- H–Si(100)(2×1) with one Si–H bond per dimer atom, Ni atom (in C8H18N2Ni; bonded to H and 2 N, and to 2 Si of the surface) of the adsorbed product of the step Si-H* + Ni(iPr-amd)2 → Si-Ni(iPr-amd)* + HiPr-amd (iPr-amd = N,N'-diisopropylacetamidinato), surface coverage 0.85 nm⁻²: r2SCAN+rVV10 (remark: the product may have lower forms) nickel–hydrogen bond length 1.59 angstrom, Ni-N bond length (min) 1.89 angstrom, largest bond length d(Ni–N) 1.94 angstrom, shortest Ni–Si bond length to the surface 2.25 angstrom, longest Ni–Si bond length to the surface 2.37 angstrom, Δz above the uppermost heavy atom of the adsorbate-free surface 1.8 angstrom